Simulation summary

[HSE06+D3(BJ)] monoclinic ordered Zr0.5Ti0.5Se2 [P2/m], -2% uniaxial deformation along [010]: density of states within about 0.2 eV of the Fermi level = 0.059 states/eV per atom, energy relative to the unstrained cell = 3.576 meV/atom, uniaxial stress, positive in tension = -2.539 GPa